At the DFT (PBEsol) level, GaIrRhZn (F-43m) shows a c44 of 117.1 GPa, a VRH Poisson's ratio of 0.310, a speed of sound (longitudinal, polycrystalline) of 5.224 km/s, a transverse sound velocity v_t of the polycrystalline aggregate of 2.743 km/s and a Debye temperature Θ_D from the average sound velocity of 384.7 K.
At the EAM (force field) level, Mo3W4 (I4/mmm) shows a c44 of 136.3 GPa, a VRH Poisson's ratio of 0.291, a speed of sound (longitudinal, polycrystalline) of 5.586 km/s, a transverse sound velocity v_t of the polycrystalline aggregate of 3.033 km/s and a Debye temperature Θ_D from the average sound velocity of 401.1 K.
At the PET-OMat-S (machine-learned potential) level, Ir7Pd2 (P-31m) shows a c44 of 129.0 GPa, a VRH Poisson's ratio of 0.283, a speed of sound (longitudinal, polycrystalline) of 4.946 km/s, a transverse sound velocity v_t of the polycrystalline aggregate of 2.720 km/s and a Debye temperature Θ_D from the average sound velocity of 368.8 K.
At the SevenNet-l3i5 (machine-learned potential) level, Fe4CoNi15 (P4/mmm) shows a c44 of 121.1 GPa, a VRH Poisson's ratio of 0.312, a speed of sound (longitudinal, polycrystalline) of 5.935 km/s, a transverse sound velocity v_t of the polycrystalline aggregate of 3.099 km/s and a Debye temperature Θ_D from the average sound velocity of 464.2 K.
At the PET-OMat-S (machine-learned potential) level, InScN2 (P-3m1) shows a c44 of 92.25 GPa, a VRH Poisson's ratio of 0.314, a speed of sound (longitudinal, polycrystalline) of 6.383 km/s, a transverse sound velocity v_t of the polycrystalline aggregate of 3.322 km/s and a Debye temperature Θ_D from the average sound velocity of 454.8 K.
At the PET-OMat-S (machine-learned potential) level, Nb5Re2 (R-3m) shows a c44 of 90.65 GPa, a VRH Poisson's ratio of 0.340, a speed of sound (longitudinal, polycrystalline) of 5.339 km/s, a transverse sound velocity v_t of the polycrystalline aggregate of 2.632 km/s and a Debye temperature Θ_D from the average sound velocity of 340.7 K.
According to r2SCAN meta-GGA, PtSnY (F-43m) has a c44 of 29.26 GPa, a VRH Poisson's ratio of 0.343, a speed of sound (longitudinal, polycrystalline) of 4.030 km/s, a transverse sound velocity v_t of the polycrystalline aggregate of 1.969 km/s and a Debye temperature Θ_D from the average sound velocity of 227.8 K.
According to PET-MAD-S 1.6 (machine-learned potential), BiBr6CsSr (P-31c) has a c44 of 5.38 GPa, a VRH Poisson's ratio of 0.360, a speed of sound (longitudinal, polycrystalline) of 1.911 km/s, a transverse sound velocity v_t of the polycrystalline aggregate of 0.894 km/s and a Debye temperature Θ_D from the average sound velocity of 84.17 K.
At the DFT (PBEsol) level, Sc3Al (Pm-3m) shows a c44 of 55.28 GPa, a VRH Poisson's ratio of 0.228, a speed of sound (longitudinal, polycrystalline) of 6.318 km/s, a transverse sound velocity v_t of the polycrystalline aggregate of 3.752 km/s and a Debye temperature Θ_D from the average sound velocity of 449.1 K.
At the DFT-LDA level, MoNb (Pm-3m) shows a c44 of 67.90 GPa, a VRH Poisson's ratio of 0.335, a speed of sound (longitudinal, polycrystalline) of 6.088 km/s, a transverse sound velocity v_t of the polycrystalline aggregate of 3.032 km/s and a Debye temperature Θ_D from the average sound velocity of 401.7 K. In experiments on Nb0.5Mo0.5 (alloy, bcc, Im-3m), the Debye temperature is 380 K (calorimetric).
At the MACE-MPA-0 (machine-learned potential) level, Ba2O6SnTa (P4/mmm) shows a c44 of 66.93 GPa, a VRH Poisson's ratio of 0.210, a speed of sound (longitudinal, polycrystalline) of 5.131 km/s, a transverse sound velocity v_t of the polycrystalline aggregate of 3.109 km/s and a Debye temperature Θ_D from the average sound velocity of 414.4 K.
According to PET-OMAD-S (machine-learned potential), AlAs2NSb2 (P-3m1) has a c44 of 43.68 GPa, a VRH Poisson's ratio of 0.351, a speed of sound (longitudinal, polycrystalline) of 4.543 km/s, a transverse sound velocity v_t of the polycrystalline aggregate of 2.176 km/s and a Debye temperature Θ_D from the average sound velocity of 274.5 K.
At the PET-OMat-S+D3(BJ) (machine-learned potential) level, As2Ba3Sb (P-62m) shows a c44 of 17.04 GPa, a VRH Poisson's ratio of 0.327, a speed of sound (longitudinal, polycrystalline) of 3.058 km/s, a transverse sound velocity v_t of the polycrystalline aggregate of 1.552 km/s and a Debye temperature Θ_D from the average sound velocity of 154.1 K.
According to SevenNet-l3i5 (machine-learned potential), CCdMnTi2 (P4/mmm) has a c44 of 53.89 GPa, a frequency of the highest optical mode at Γ in the computed cell of 857.6 cm^-1, a VRH Poisson's ratio of 0.338, a speed of sound (longitudinal, polycrystalline) of 5.740 km/s, a transverse sound velocity v_t of the polycrystalline aggregate of 2.843 km/s and a Debye temperature Θ_D from the average sound velocity of 393.9 K.
At the PET-MAD-S 1.6 (machine-learned potential) level, AlTi2W (P4/mmm) shows a c44 of 71.97 GPa, a VRH Poisson's ratio of 0.314, a speed of sound (longitudinal, polycrystalline) of 5.263 km/s, a transverse sound velocity v_t of the polycrystalline aggregate of 2.741 km/s and a Debye temperature Θ_D from the average sound velocity of 361.9 K.
According to PET-OMat-S (machine-learned potential), Cd2Hg3Te5 (I-4m2) has a c44 of 19.87 GPa, a VRH Poisson's ratio of 0.314, a speed of sound (longitudinal, polycrystalline) of 2.799 km/s, a transverse sound velocity v_t of the polycrystalline aggregate of 1.456 km/s and a Debye temperature Θ_D from the average sound velocity of 145.9 K.